First-principles data

When Zn3Al2S6 in C2 is calculated with G₀W₀@r2SCAN, the calculated Eg (G0W0) is 4.31 eV.